AuCu<sub>7</sub>Pt [Imm2], ε<sub>biax</sub> = +0.8% in the (100) plane
functional: EAM (force field)
energy relative to the unstrained structure: 0.764 meV/atom
direction-averaged in-plane stress σ<sub>ip</sub> (positive for tension): 1.217 GPa

ordered NaTaSe<sub>1.5</sub>S<sub>0.5</sub> [P3m1], biaxially strained by +2% in the (0001) plane, cell otherwise fixed
functional: SevenNet-l3i5 (machine-learned potential)
energy relative to the unstrained structure: 9.141 meV/atom
direction-averaged in-plane stress σ<sub>ip</sub> (positive for tension): 3.526 GPa

CrN<sub>3</sub>VZr [P3m1], ε<sub>biax</sub> = +0.75% in the (0001) plane
functional: PET-OMat-S (machine-learned potential)
energy relative to the unstrained structure: 0.964 meV/atom
direction-averaged in-plane stress σ<sub>ip</sub> (positive for tension): 1.984 GPa

In<sub>5</sub>Te<sub>6</sub> [C2/m], biaxially strained by -4.5% in the (010) plane, cell otherwise fixed
functional: PET-OMAD-S (machine-learned potential)
energy relative to the unstrained structure: 34.71 meV/atom
direction-averaged in-plane stress σ<sub>ip</sub> (positive for tension): -4.724 GPa

ordered In<sub>0.8</sub>Al<sub>0.1</sub>Ga<sub>0.1</sub>As [Cm], under uniaxial strain of +2% in the [010] direction
functional: DFT (PBEsol)
energy relative to the unstrained structure: 2.538 meV/atom
applied uniaxial stress (σ > 0 for tension): 1.510 GPa

Au<sub>12</sub>CuZn<sub>3</sub> [Im-3m], ε<sub>biax</sub> = -2.4% in the (001) plane
functional: PET-OMAD-S (machine-learned potential)
energy relative to the unstrained structure: 7.098 meV/atom
direction-averaged in-plane stress σ<sub>ip</sub> (positive for tension): -2.854 GPa

Al<sub>2</sub>Co<sub>2</sub>Ti [R3m], under uniaxial strain of -1% in the [0001] direction
functional: PET-OMat-S (machine-learned potential)
energy relative to the unstrained structure: 0.753 meV/atom
applied uniaxial stress (σ > 0 for tension): -1.800 GPa

As<sub>6</sub>Ga<sub>4</sub>In<sub>3</sub>Sb [R3m], ε<sub>biax</sub> = -1% in the (0001) plane
functional: DFT (r2SCAN)
energy relative to the unstrained structure: 2.353 meV/atom
direction-averaged in-plane stress σ<sub>ip</sub> (positive for tension): -1.393 GPa

GeSiCSn [I212121], +2% uniaxial strain along [010], other dimensions held
functional: PET-MAD-S 1.6 (machine-learned potential)
energy relative to the unstrained structure: 4.189 meV/atom
applied uniaxial stress (σ > 0 for tension): 3.641 GPa

O<sub>4</sub>TiW [I4<sub>1</sub>md], ε<sub>biax</sub> = +0.8% in the (001) plane
functional: PET-MAD-S 1.6 (machine-learned potential)
energy relative to the unstrained structure: 1.588 meV/atom
direction-averaged in-plane stress σ<sub>ip</sub> (positive for tension): 2.982 GPa

NiAs-type AlP, ε<sub>biax</sub> = -0.75% in the (11-20) plane
functional: GFN1-xTB (tight binding)
energy relative to the unstrained structure: 0.790 meV/atom
direction-averaged in-plane stress σ<sub>ip</sub> (positive for tension): -0.993 GPa

SrZrO3 [Cmcm], +3.6% shear strain between [100] and [001]
functional: DFT (PBEsol)
energy relative to the unstrained structure: 4.623 meV/atom
tangential stress: 2.985 GPa

Hf<sub>4</sub>S<sub>3</sub>Se<sub>7</sub>Sn [P3m1], under uniaxial strain of -1.6% in the [1-100] direction
functional: PET-MAD-S 1.6+D3(BJ) (machine-learned potential)
energy relative to the unstrained structure: 2.230 meV/atom
applied uniaxial stress (σ > 0 for tension): -1.841 GPa

As<sub>8</sub>InPbSi<sub>2</sub>Zn<sub>4</sub> [Amm2], under uniaxial strain of -1% in the [010] direction
functional: SevenNet-l3i5 (machine-learned potential)
energy relative to the unstrained structure: 0.429 meV/atom
applied uniaxial stress (σ > 0 for tension): -0.559 GPa

ordered NbCoSi<sub>0.5</sub>Ge<sub>0.5</sub> [P-4m2], under uniaxial strain of +1.2% in the [001] direction
functional: MACE-MPA-0 (machine-learned potential)
energy relative to the unstrained structure: 1.373 meV/atom
applied uniaxial stress (σ > 0 for tension): 2.343 GPa

MoP [P-6m2], -1% biaxial strain in the (11-20) plane
functional: PET-MAD-S 1.6 (machine-learned potential)
energy relative to the unstrained structure: 3.979 meV/atom
direction-averaged in-plane stress σ<sub>ip</sub> (positive for tension): -4.568 GPa

Co<sub>3</sub>Mo<sub>4</sub>NiRh<sub>8</sub> [Cm], ε<sub>biax</sub> = -1% in the (010) plane
functional: hybrid DFT (HSE06)
remark: doubtful
energy relative to the unstrained structure: 3.987 meV/atom
direction-averaged in-plane stress σ<sub>ip</sub> (positive for tension): -4.854 GPa

TaAs [I41md], +2% uniaxial strain along [100]
functional: r2SCAN+D3(BJ)-ATM
energy relative to the unstrained structure: 3.791 meV/atom
applied uniaxial stress (σ > 0 for tension): 3.832 GPa

high-temperature La<sub>2</sub>O<sub>6</sub>W, ε<sub>biax</sub> = -2.25% in the (001) plane
functional: DFT (PBEsol)
energy relative to the unstrained structure: 9.955 meV/atom
direction-averaged in-plane stress σ<sub>ip</sub> (positive for tension): -4.818 GPa

Mg2Hg2SSe3 [R3m], +0.75% uniaxial strain along [1-100]
functional: DFT (r2SCAN)
energy relative to the unstrained structure: 0.204 meV/atom
applied uniaxial stress (σ > 0 for tension): 0.335 GPa

Cu2CdSnTe4 [I-42m], -1.2% biaxial strain in the (110) plane
functional: DFT (r2SCAN)
energy relative to the unstrained structure: 2.575 meV/atom
direction-averaged in-plane stress σ<sub>ip</sub> (positive for tension): -1.102 GPa

Mn<sub>4</sub>N [Pm-3m], biaxially strained by +3% in the (110) plane, cell otherwise fixed
functional: DFT (PBEsol)
remark: doubtful: the run may have ended in a false, metastable or unconverged electronic or spin state
energy relative to the unstrained structure: 31.39 meV/atom
direction-averaged in-plane stress σ<sub>ip</sub> (positive for tension): 15.29 GPa

GaPd<sub>5</sub>Zr [P4/mmm], under uniaxial strain of -2% in the [001] direction
functional: PET-OMat-S (machine-learned potential)
energy relative to the unstrained structure: 2.472 meV/atom
applied uniaxial stress (σ > 0 for tension): -2.400 GPa

PTa [I4<sub>1</sub>md], under uniaxial strain of +0.8% in the [110] direction
functional: PET-OMAD-S (machine-learned potential)
energy relative to the unstrained structure: 1.225 meV/atom
applied uniaxial stress (σ > 0 for tension): 3.035 GPa